Formula; Case; Method; Remark; ε∞ (E ⊥ c); out-of-plane optical dielectric constant (parallel to c)
Sc-substituted wurtzite AlN (8.33% cation-site substitution); (0001) film at -2% biaxial strain, one quasi-random Al44Sc4N48 cell; r²SCAN+rVV10; this method missed its lab check; 4.36; 4.59
Y-substituted wurtzite Al0.67Sc0.33N (2.08% cation-site substitution); stress-free, one quasi-random Al31Sc16YN48 cell; r2SCAN meta-GGA; the same calculation in r2SCAN+rVV10 missed its lab check; 5.02; 5.24
wurtzite ZnO with Mg on 8.33% of the cation sites; stress-free, one quasi-random Zn44Mg4O48 cell; r²SCAN+rVV10; this method missed its lab check; 4.16; 4.23
Be-substituted wurtzite Zn0.67Mg0.33O (16.7% cation-site substitution); stress-free, one quasi-random Zn24Mg16Be8O48 cell; DFT-LDA; the same calculation in r2SCAN+rVV10 missed its lab check; 3.73; 3.82
wurtzite AlN with Li on 8.33% of the cation sites and Ti on 16.7% of the cation sites; stress-free, one quasi-random Al36Ti8Li4N48 cell; r2SCAN meta-GGA; the same calculation in r2SCAN+rVV10 missed its lab check; 4.94; 5.22
wurtzite GaN in which Mg replaces 12.5% of the cations and 4.17% of the N sites are left vacant for charge compensation; stress-free, one quasi-random Ga42Mg6N46 cell; r²SCAN+rVV10; this method missed its lab check; 5.83; 5.94
wurtzite Al0.75Sc0.25N with substitutional Si (8.33% of cations) and substitutional C (8.33% of anions); stress-free, one quasi-random Al32Sc12Si4C4N44 cell; DFT (PBEsol); the same calculation in r2SCAN+rVV10 missed its lab check; 5.49; 5.79
wurtzite AlN with Sr on 25% of the cation sites and Zr on 25% of the cation sites; stress-free, one quasi-random Al24Sr12Zr12N48 cell; r²SCAN+rVV10; this method missed its lab check; 5.65; 5.72
wurtzite AlN with Dy on 4.17% of the cation sites; stress-free, one quasi-random Al46Dy2N48 cell; DFT (PBEsol); the same calculation in r2SCAN+rVV10 missed its lab check; 4.71; 4.92
wurtzite AlN with Sc on 41.7% of the cation sites, with the dopants filling adjacent basal planes in turn; stress-free, Al28Sc20N48 cell; r²SCAN+rVV10; this method missed its lab check; 5.22; 5.22
wurtzite AlN with Mg on 16.7% of the cation sites and Si on 16.7% of the cation sites; (0001) film at -3% biaxial strain, one quasi-random Al32Mg8Si8N48 cell; DFT-LDA; the same calculation in r2SCAN+rVV10 missed its lab check; 4.45; 4.75
wurtzite Al0.75Sc0.25N with Ga on 16.7% of the cation sites; (0001) film at -2% biaxial strain, one quasi-random Al28Sc12Ga8N48 cell; DFT-LDA; the same calculation in r2SCAN+rVV10 missed its lab check; 5.31; 5.54
wurtzite GaN with 16.7% Mg and 16.7% Hf on the cation sublattice; (0001) film at -2% biaxial strain, one quasi-random Ga32Mg8Hf8N48 cell; DFT-LDA; the same calculation in r2SCAN+rVV10 missed its lab check; 5.92; 6.18
Y-substituted wurtzite Al0.67Sc0.33N (16.7% cation-site substitution); (0001) film at +3% biaxial strain, one quasi-random Al24Sc16Y8N48 cell; r2SCAN meta-GGA; the same calculation in r2SCAN+rVV10 missed its lab check; 5.45; 5.77
In-substituted wurtzite Ga0.75Sc0.25N (4.17% cation-site substitution); stress-free, one quasi-random Ga34Sc12In2N48 cell; HSE06 hybrid DFT; the same calculation in r2SCAN+rVV10 missed its lab check; 5.35; 5.49
Sc-substituted wurtzite GaN (41.7% cation-site substitution); (0001) film at +2% biaxial strain, one quasi-random Ga28Sc20N48 cell; DFT-LDA; the same calculation in r2SCAN+rVV10 missed its lab check; 6.37; 6.62